crystal, space group, system, theory, result
Zr5TaC2N4, P-6m2, "neutral vacant Ta site (Va_Ta), 48-atom supercell, referenced to the pure elements", GGA-PBEsol, defect formation energy 4.28 eV
(010) YNiAl3 surface, Pnma, slab thickness = 4.0 Å, r²SCAN, density of states within about 0.2 eV of the Fermi level 0.887 states/eV per atom